First-principles data

Formula; Space group; Case; Theory; Remark; Result
Al7PAs6; R3m; -1% biaxial strain in the (0001) plane; r²SCAN; -; CBM effective mass 0.32 mₑ
trigonal Co6PtGe4; P3m1; -; HSE06; doubtful: this method may have relaxed the cell to another structure than the given one; atomic volume 13.5 Å³ per atom
rhombohedral PbGe3Te4; R3m; at 2 GPa; r²SCAN; -; atomic volume 29.0 Å³ per atom
monoclinic C10H9BrClNO2; P21; at 8 GPa; HSE06+D3; -; CBM effective mass 1.86 mₑ
tetragonal NdCu2GeP; I4mm; -; HSE06; -; computed band-gap energy 0.00 eV
tetragonal UPt5Al2; I4/mmm; -; r²SCAN; -; computed band-gap energy 0.00 eV
orthorhombic MgRuGa; Amm2; -; vdW-DF-cx; -; atomic volume 14.7 Å³ per atom
triclinic CaMgMo2N6; P1; (010) in-plane biaxial strain of +2%, no out-of-plane cell relaxation; SCAN; -; CBM effective mass 0.88 mₑ